Computed values

Task: estimate the HSE06 result for Al on Ge's site next to As on Ge's site in diamond-cubic Ge (space group Fd-3m) (at the measured lattice, charge 0, C3v symmetry, local vibrational mode: the highest of 2, 2-fold degenerate).
Answer: harmonic wavenumber (64-site cell, one k-point) 388 cm-1

Q: What does RPBE//r2SCAN+rVV10 give for the reaction AsH2C(CH3)3(g) + CH3* → AsHC(CH3)3* + CH4(g) (exchange with a surface group; the molecule's H atom bonds to the surface group's C atom, and the rest of the molecule stays on the surface) at a surface Al atom on otherwise clean AlSb(110) (a neighbouring Sb bears H, 1.61 nm² cell) (remark: not checked against measurements)?
A: The adsorption energy before reaction (negative if bound) is -0.32 eV, the reaction energy (from the separated reactants to the separated products) is -0.48 eV, the reaction energy (from the separated reactants to the adsorbed products, before desorption) is -0.34 eV and the desorption energy of the gaseous product is -0.14 eV.

Q: What does r²SCAN give for Cl on O's site next to S on O's site in β-Ga2O3 (space group C2/m) (charge +1, on the O site with 3 Ga at 1.84 to 1.94 Å) (remark: such values missed their lab check)?
A: The initial-state O 1s binding-energy shift from the perfect crystal (one atom 2.4 Å from the defect's centre) is 0.28 eV, the initial-state O 1s binding-energy shift from the perfect crystal (one atom 2.5 Å from the defect's centre) is 0.13 eV, the initial-state O 1s binding-energy shift from the perfect crystal (one atom 2.8 Å from the defect's centre, the lower in value of 2 sorts there) is 0.61 eV, the initial-state O 1s binding-energy shift from the perfect crystal (one atom 2.8 Å from the defect's centre, the higher in value of 2 sorts there) is 0.71 eV, the initial-state O 1s binding-energy shift from the perfect crystal (one atom 3.2 Å from the defect's centre) is 0.77 eV and the initial-state O 1s binding-energy shift from the perfect crystal (one atom 3.4 Å from the defect's centre) is 0.52 eV.

Q: What does harmonic transition-state theory on rev-vdW-DF2 give for the decomposition SiClCH₃* → CH₃* + SiCl* on Si/Ti-terminated C54-structured TiSi₂(131) (axes a < b < c) (remark: this method missed its lab check on barriers)?
A: The log10 of the forward rate constant in s⁻¹ (200 °C) is -1.5, the log10 of the forward rate constant in s⁻¹ (300 °C) is 0.9, the log10 of the forward rate constant in s⁻¹ (400 °C) is 2.6 and the log10 of the backward rate constant in s⁻¹ (300 °C, per site at unit coverages) is 2.6.

Q: What does r2SCAN-D4//ωB97X-D3(BJ) give for the gas-phase dissociative electron attachment e⁻ + SeCl(OSiMe3) → Se(OSiMe3)⁻ + Cl (remark: not checked against measurements)?
A: The thermochemical threshold energy at 0 K is 0.74 eV.

Q: What does r²SCAN give for an In atom (bonded to 6 O; 3.61 Å from the defect) at an O vacancy holding two H (charge 0; as two H on metals; the missing O was bonded to 1 In and 2 Zn; nearest metals Zn at 2.0 Å, In at 2.1 Å, Zn at 2.3 Å, In at 3.4 Å and In at 3.4 Å) in amorphous In-Zn oxide (In:Zn = 2:1) (remark: such values missed their lab check, which had only other elements; a learned potential made the glass; the sign means little, as η is near 1)?
A: The quadrupole coupling C_Q of ¹¹⁵In is 165 MHz and the field-gradient asymmetry η is 0.92.

Q: What does r²SCAN give for Ti_Co substitutional defect at the Σ3 (112)/[11̄0] symmetric tilt GB in fluorite CoSi₂ (0.96 solute atoms/nm²) (remark: not checked against measurements)?
A: The segregation energy from the same sort of site in bulk CoSi2 (negative if bound) (most stable site) is -0.50 eV.

Q: What does HSE06 ΔSCF on r2SCAN geometries give for an O atom (neighbours Zn at 1.88 Å (which has 4 O), Zn at 1.95 Å (4 O), Zn at 1.96 Å (4 O)) in amorphous ternary oxide containing indium and zinc in a mole ratio of 1 to 3 (quenched structure 5, no defects) (remark: not checked against measurements; a learned potential made the glass)?
A: The core-level O 1s binding-energy shift (relative to its element's mean in the defect-free film) is -0.26 eV.

Task: estimate the r2SCAN+rVV10 result for ZrO₂:Y,V (6.25 and 6.25 cat%, respectively) in the monoclinic P21/c phase (fully relaxed Zr₂₈Y₂V₂O₆₄ supercell, one special quasi-random structure).
Answer: mean Born effective charge of Y 4.02 e, mean Born effective charge of Zr 5.34 e, mean Born effective charge of V 5.54 e and mean Born effective charge of O -2.63 e

Task: estimate the HSE06 ΔSCF on r2SCAN+rVV10 geometries result for a Si atom (in SiH3; bonded to 3 H, and to O and Cu of the surface) of reacted SiH4 (split into SiH3 (on Cu and O) and H (on Cu)) on bare Cu₂O (111) substrate (surface concentration Γ = 0.81 nm⁻²) (remark: not checked against measurements; another termination may be more stable; the surface is metastable, as it has a lower form; includes a rearrangement of the slab; other products may be lower).
Answer: core-level Si 2p3/2 binding-energy shift (relative to Si bonded to 4 H in gaseous SiH4) -0.57 eV

Q: What does one-shot HSE06 on r2SCAN+rVV10 orbitals and geometries give for a free-standing (001) slab of antipolar orthorhombic (Pbca) ZrO₂ with 6 cation layers (bare surfaces, (hkl) referred to 10.1 × 5.3 × 5.1 Å, 1 La-for-Zr substitution and 1 H interstitial per 53 Å² cell, dopants in the second cation layer) (remark: not checked against measurements)?
A: The solution energy (taking up hexagonal La2O3 and H2O and giving off monoclinic ZrO2) is -0.820 eV per La.

Q: What does RPBE + harmonic transition-state theory on rescaled rev-vdW-DF2 geometries and vibrations give for outdiffusion of hydrogen at the Mo₃Si(110) surface with Si termination (adsorbed H at 10.3 nm⁻² (7/cell), least-bound atom only, rest left on the surface, outward from its best site 2.15–4.3 Å into the slab to its best site in the top 2.15 Å, tunnelling omitted) (remark: not checked against measurements)?
A: The log10 of the rate constant in s⁻¹ (200 °C) is 10.0, the log10 of the rate constant in s⁻¹ (300 °C) is 10.6 and the log10 of the rate constant in s⁻¹ (400 °C) is 11.0.